First-principles data

InGaAlAs3 (P3m1)
functional: PBEsol
bulk elastic modulus: 65 GPa

tausonite (strontium titanium trioxide)
functional: rigid-ion Morse (force field)
bulk elastic modulus: 169 GPa
experimental value: bulk modulus 183 GPa (cubic, polycrystal, 293 K)

AlIn5Ga2Te3Se5 (Pm)
functional: MACE-MPA-0+D3(BJ) (machine-learned potential)
bulk elastic modulus: 27 GPa

Ta2WNb3C3N3 (P31m)
functional: PET-OMat-S (machine-learned potential)
bulk elastic modulus: 314 GPa

Ag2HgSiTe4 (I-42m)
functional: PET-OMAD-S (machine-learned potential)
bulk elastic modulus: 45 GPa

rocksalt yttrium(III) phosphide
functional: PBE
bulk elastic modulus: 86 GPa

Cu2InAlO4 (C2/m)
functional: PBE
bulk elastic modulus: 139 GPa

GeSi3C (Cm)
functional: SevenNet-l3i5 (machine-learned potential)
remark: doubtful: it relaxed to a cell whose proportions differ from the given one's by over 8%
bulk elastic modulus: 99 GPa

MgZnHf2O6 (R3)
functional: SevenNet-l3i5 (machine-learned potential)
bulk elastic modulus: 139 GPa

InGaAl3B3N8 (Pm)
functional: PET-OMAD-S (machine-learned potential)
bulk elastic modulus: 224 GPa

InAlAsBi (Cm)
functional: PBE
bulk elastic modulus: 43 GPa

Ta3Al2SiC5 (P1)
functional: MACE-MPA-0 (machine-learned potential)
bulk elastic modulus: 169 GPa